Computed values

Formula, Case, Theory, Remark, Result
hydroxylated m-ZrO2(001) slab with 7.5 bridge-bonded OH per nm² of surface, "surface O atom (bonded to 2 Zr; accepting an H bond from N; 0.8 Å below the adsorbate-free surface's top heavy atom) beside reacted Hf(NMe2)4 (turned into C8H26HfN4 (with H2 from the slab, on O)), coverage 0.93 per nm²", HSE06 ΔSCF on r2SCAN+rVV10 geometries, "its lab check passed, but had no case like this; other products may be lower", "O 1s BE (vs. E_vac of the adsorbate-free surface, one-point calibration to experiment) 534.18 eV; O 1s binding energy shift relative to the substrate peak -0.86 eV"
amorphous Al2O3 bearing 7.2 OH groups per square nanometer, "surface O atom (bonded to Al, and to N of the adsorbate; 0.5 Å below the adsorbate-free surface's top heavy atom) beside reacted atomic N (turned into NH (with H from the slab, on O)), coverage 0.90 per nm²", PBEsol ΔSCF on r2SCAN+rVV10 geometries, "its lab check passed, but had no case like this; one small patch, and a learned potential made the glass; the surface is metastable, as it has a lower form; other products may be lower", "O 1s BE (vs. E_vac of the adsorbate-free surface, one-point calibration to experiment) 537.88 eV; O 1s binding energy shift relative to the substrate peak 1.84 eV"
hydroxylated m-HfO2(001) slab with 7.6 bridge-bonded OH per nm² of surface, "O atom (bonded to 2 H, and to Hf of the surface; donating 2 H bonds to O) of intact adsorbed H2O, coverage 0.95 per nm²", HSE06 ΔSCF on r2SCAN+rVV10 geometries, "its lab check passed, but had no case like this", "O 1s BE (vs. E_vac of the adsorbate-free surface, one-point calibration to experiment) 538.97 eV; O 1s binding energy shift relative to the substrate peak 3.66 eV"
α-cristobalite SiO2(101) with 4.9 single silanols per nm², "surface O atom (bonded to Si, and to W of the adsorbate; 0.3 Å below the adsorbate-free surface's top heavy atom) beside the adsorbed product of the step O-WCl4* + NH3 → O-WCl3(NH2)* + HCl (earlier: WCl5 binds at O-H and loses Cl as HCl), coverage 0.61 per nm²", HSE06 ΔSCF on r2SCAN+rVV10 geometries, "its lab check passed, but had no case like this; the product may have lower forms", "O 1s BE (vs. E_vac of the adsorbate-free surface, one-point calibration to experiment) 537.31 eV; O 1s binding energy shift relative to the substrate peak -0.64 eV"
hydroxylated anatase TiO2(001) at a terminal OH coverage of 4.7 nm⁻², "O atom (in C4H9O; bonded to C, and to Ti of the surface; accepting an H bond from O) of the adsorbed product of the step OH* + tBuOH → OtBu* + H2O, coverage 0.78 per nm²", HSE06 ΔSCF on r2SCAN+rVV10 geometries, the real surface's full reconstruction is left out; the product may have lower forms, "O 1s BE (vs. E_vac of the adsorbate-free surface, one-point calibration to experiment) 536.56 eV; O 1s binding energy shift relative to the substrate peak 0.81 eV"
bare h-La2O3(0001), "surface O atom (bonded to 4 La; 1.1 Å below the adsorbate-free surface's top heavy atom) beside reacted SiH2I2 (split into H2ISi (on La and O) and I (on La)), coverage 0.83 per nm²", PBEsol ΔSCF on r2SCAN+rVV10 geometries, "its lab check passed, but had no case like this; other products may be lower; a little less sure, as it converged slowly", "O 1s BE (vs. E_vac of the adsorbate-free surface, one-point calibration to experiment) 533.13 eV"
pristine (010) facet of β-phase Ga2O3, "surface O atom (bonded to Ga, and to Mo of the adsorbate; 1.1 Å above the adsorbate-free surface's top heavy atom) beside reacted MoO2Cl2 (split into ClMoO2 (on Ga and O) and Cl (on Ga)), coverage 0.73 per nm²", HSE06 ΔSCF on r2SCAN+rVV10 geometries, "its lab check passed, but had no case like this; the surface is metastable, as it has a lower form; other products may be lower", "O 1s BE (vs. E_vac of the adsorbate-free surface, one-point calibration to experiment) 536.89 eV; O 1s binding energy shift relative to the substrate peak 0.59 eV"
"Si(100)-(2×1), with one OH and one H on each dimer, and every OH on the same side of the row", "surface O atom (bonded to H and Si, and to Ga of the adsorbate; donating an H bond to O; 0.1 Å below the adsorbate-free surface's top heavy atom) beside intact adsorbed GaCl3, coverage 0.85 per nm²", PBEsol ΔSCF on r2SCAN+rVV10 geometries, "its lab check passed, but had no case like this; the surface is metastable, as it has a lower form", "O 1s BE (vs. E_vac of the adsorbate-free surface, one-point calibration to experiment) 537.49 eV"
hydroxylated (0001) surface of wurtzite ZnO with 5.6 bridging OH groups per nm², "O atom (in C4H10AlO; bonded to C and Al, and to Zn of the surface) of the adsorbed product of the step O-H* + AlMe2(OiPr) → O-AlMe(OiPr)* + CH4, coverage 0.92 per nm²", PBEsol ΔSCF on r2SCAN+rVV10 geometries, "its lab check passed, but had no case like this; the slab has an unscreened polarization field; the slab's own field lowers the top's lines by roughly 0.2 eV against the substrate's; the product may have lower forms", "O 1s BE (vs. E_vac of the adsorbate-free surface, one-point calibration to experiment) 534.87 eV; O 1s binding energy shift relative to the substrate peak 1.34 eV"